We ran optB86b-vdW on tetragonal yttrium lutetium chromium oxide (YLuCr2O8) in I-4m2 (no spin) (remark: doubtful: it includes the strain energy of another functional's geometry) and found that its energy relative to the ferromagnetic start is 155.4 meV per Cr atom.

We ran r2SCAN on LaCrCl2F4 in I4/mmm (no spin) and found that its energy relative to the ferromagnetic start is 3067 meV per Cr atom.

When CsRbMgCrH6 in P3m1 (no spin) is calculated with r2SCAN+rVV10, the energy relative to the ferromagnetic start is 1511 meV per Cr atom.

When monoclinic CrIBr2 in C2 (spins alternating (001) planes) is calculated with r2SCAN (remark: doubtful: it includes the strain energy of another functional's geometry), the energy relative to the ferromagnetic start is -0.46 meV per Cr atom.

We ran vdW-DF-cx on tetragonal intermetallic CrPd9Ag2 in P4/mmm (no spin) (remark: doubtful: it includes the strain energy of another functional's geometry) and found that its energy relative to the ferromagnetic start is 524.2 meV per Cr atom.

When trigonal CrCdO6I in P-31c (spins alternating (0001) planes) is calculated with HSE06 (remark: doubtful: it includes the strain energy of another functional's geometry), the energy relative to the ferromagnetic start is -0.20 meV per Cr atom.

When cubic strontium chromium niobium oxide (Sr2CrNbO6) in Fm-3m (spins alternating (001) planes) is calculated with HSE06 (remark: doubtful: it includes the strain energy of another functional's geometry), the energy relative to the ferromagnetic start is -24.34 meV per Cr atom.

When Cr2Te2BrI in Pmm2 (spins alternating (110) planes) is calculated with LDA (remark: doubtful: it includes the strain energy of another functional's geometry), the energy relative to the ferromagnetic start is 75.76 meV per Cr atom.